First-principles data

* gallium–iodine neutral-atom pair in isolation, lowest-lying state found, measured from the free-atom dissociation limit: scalar-relativistic r2SCAN (remark: not checked against measurements) interaction energy (2.2 Å apart) -2.921 eV